DFT results

InGaZnO₄ in a low-density amorphous state at 4.75 g/cm³, Ga atom (neighbours O at 1.81, 1.83, 1.86 and 1.94 Å; nearest metal Zn at 2.90 Å; 2.38 Å from the defect) at interstitial H (charge +1; as a hydroxyl; nearest metals Ga at 2.4 Å, Ga at 2.6 Å, Zn at 2.7 Å, Zn at 2.9 Å and In at 3.2 Å)
functional: HSE06 ΔSCF on r2SCAN geometries
remark: not checked against measurements; a learned potential made the glass; without the cell's charged background, about 0.2 eV higher per unit of positive charge
core-electron binding energy shift ΔCEBE of Ga 2p from the Ga mean in the defect-free film: 0.40 eV

dried amorphous SiO2, with strained, exposed Si and 1.4 free OH per nm², C atom (bonded to 3 H and C; one of 2 alike) of intact adsorbed AlMe2(OiPr), coverage 0.69 per nm²
functional: PBEsol ΔSCF on r2SCAN+rVV10 geometries
remark: not checked against measurements; one small patch, and a learned potential made the glass; the surface is metastable, as it has a lower form; at best metastable, as a reacted form is lower
C 1s binding energy minus that of C bonded to 3 H and one C in gaseous AlMe2(OiPr): 0.52 eV